Computed values

DFT-r2SCAN run on indium arsenide (InAs) (F-43m, No. 216), relaxed [111] tensile loading at a fixed hydrostatic pressure of 8 GPa, with the pressurized crystal as the stress and strain reference finished: true tensile stress (at 1% tensile strain) = 1.04 GPa, true tensile stress (at 2.5% tensile strain) = 2.66 GPa, true tensile stress (at 5% tensile strain) = 5.42 GPa, true tensile stress (at 7.5% tensile strain) = 8.18 GPa, true tensile stress (at 10% tensile strain) = 10.9 GPa, true tensile stress (at 12.5% tensile strain) = 13.4 GPa
DFT-PBEsol run on germanium (Ge) (Fd-3m, No. 227), periodically ordered alloy containing 1 Ga_Ge per 16 Ge lattice sites, Ge15Ga (R3m), uncharged cell, stretched in the [111] direction with all other strains free to relax finished: true tensile stress (at 15% tensile strain) = 13.1 GPa, true tensile stress (at 16.2% tensile strain) = 13.6 GPa, true tensile stress (at 16.9% tensile strain) = 13.9 GPa, true tensile stress (at 17.5% tensile strain) = 13.6 GPa, true tensile stress (at 20% tensile strain) = 13.5 GPa
DFT-r2SCAN run on W (Im-3m), ordered alloy with Mg on 1 of 16 W sites, neutral W15Mg cell of symmetry Pm-3m, in tension along [100], other stresses relaxed finished: true tensile stress (at 15% tensile strain) = 27.9 GPa, true tensile stress (at 17.5% tensile strain) = 27.5 GPa, true tensile stress (at 20% tensile strain) = 25.9 GPa
DFT-r2SCAN run on ruthenium monosilicide (RuSi) (Pm-3m, No. 221), under uniaxial strain perpendicular to (110), in-plane lattice parameters fixed (remark: past the first instability in r2SCAN) finished: true tensile stress (at 9% tensile strain) = 27.0 GPa, true tensile stress (at 12% tensile strain) = 31.9 GPa, true tensile stress (at 15% tensile strain) = 34.8 GPa, true tensile stress (at 18% tensile strain) = 36.3 GPa, true tensile stress (at 21% tensile strain) = 36.7 GPa, true tensile stress (at 24% tensile strain) = 36.4 GPa
RPBE run on Ru (P63/mmc), ordered alloy with Hf on 1 of 16 Ru sites, neutral Ru15Hf cell of symmetry P-6m2, in tension along [0001], other stresses relaxed finished: true tensile stress (at 1% tensile strain) = 4.41 GPa, true tensile stress (at 2.5% tensile strain) = 10.5 GPa, true tensile stress (at 5% tensile strain) = 19.2 GPa, true tensile stress (at 7.5% tensile strain) = 26.1 GPa, true tensile stress (at 10% tensile strain) = 29.9 GPa, true tensile stress (at 12.5% tensile strain) = 30.5 GPa
DFT-r2SCAN run on molybdenum (Mo) (Im-3m, No. 229), periodically ordered alloy containing 1 Y_Mo per 16 Mo lattice sites, neutral Mo15Y supercell, space group Pm-3m, uniaxial tension along [100], transverse stresses relaxed finished: true tensile stress (at 15% tensile strain) = 25.0 GPa, true tensile stress (at 17.5% tensile strain) = 23.9 GPa